Computed values

Within r2SCAN+rVV10, Rb3Na2I3Cl2 in I4/mmm is found to have an energy spacing of the two uppermost valence bands of 0.00 eV. Within r2SCAN+rVV10, TlPb5Cl11 in C2/m is found to have a principal EFG component Vzz at the Tl site of 2.72 ×10²¹ V/m² and a thallium electric field gradient (EFG) asymmetry parameter of 0.74. Within r2SCAN+rVV10, K3PaBr6 in P21/c is found to have a Br 4p orbital occupancy per atom of 5.5 and a DOS-weighted average of E − E_VBM over occupied Br 4p states of -5.17 eV. ScZr2C2 in Immm was studied in DFT-r2SCAN, where its magnitude of e²qQ/h at the Zr site equals 40.3 MHz, its highest NQR transition frequency for Zr equals 11.9 MHz, its principal EFG component Vzz at the C site equals -0.49 ×10²¹ V/m² and its carbon electric field gradient (EFG) asymmetry parameter equals 0.98. Within DFT-r2SCAN, Hf2AlN in R-3m is found to have a N(EF) including spin-orbit coupling of 0.33 per eV per atom and a cohesive energy with SOC of 6.21 eV per atom. BaNi5Si3 in Cmcm was studied in DFT-r2SCAN, where its Ba 5p orbital occupancy per atom equals 5.9, its EF-referenced center of mass of the occupied Ba 5p partial DOS equals -12.97 eV, its Ni 3d orbital occupancy per atom equals 8.9, its EF-referenced center of mass of the occupied Ni 3d partial DOS equals -2.18 eV, its Si 3p orbital occupancy per atom equals 3.2 and its EF-referenced center of mass of the occupied Si 3p partial DOS equals -3.67 eV. Within r2SCAN+U, KEuCu2F8 in I422 is found to have a formation energy from the elements of -2.79 eV per atom. Within r2SCAN+rVV10 shifted to the HSE06 gap, SbOF3 in P-1 is found to have a photon energy hν at the 1 per micron onset of direct absorption of 5.09 eV, a calculated onset–gap separation (E_onset − E_gap) of 0.19 eV, a photon energy hν at the 10 per micron onset of direct absorption of 5.78 eV, a direct optical absorption coefficient α at λ = 589 nm of 0.00 per μm and a maximum theoretical PV efficiency for a 0.5-micrometer-thick absorber (direct absorption only) of 0.0 %. Within DFT-r2SCAN, Sc4Pt3Ag in R-3m is found to have a CIE 1976 lightness of 72, a colour parameter a* of 5, a b* value of 29 and a metric chroma C*ab of 29. K7PbBi2B15O30 in R32 was studied in r2SCAN+SOC, where its spin-splitting energy ΔE (VB) equals 0.00 meV and its spin splitting of the conduction band equals 3 meV. Within DFT-r2SCAN, Ag2S2O7 in P-1 is found to have an elastic stiffness C44 of 11.4 GPa, an elastic stiffness C55 of 14.2 GPa, an elastic stiffness C66 of 9.3 GPa, an elastic stiffness C14 of -0.2 GPa, an elastic stiffness C15 of -1.0 GPa and an elastic stiffness C16 of -2.9 GPa. Within DFT-r2SCAN, NbVW6 in Cmmm (remark: metallic, and in good metals electrons carry most of the heat) is found to have a Pugh's ductility index (B/G) of 2.23, a longitudinal acoustic velocity of 5.28 km/s, a speed of sound (transverse waves) of 2.79 km/s, a mean sound speed of 3.12 km/s, a Debye characteristic temperature of 371 K and a minimum lattice thermal conductivity of 0.96 W/(m·K).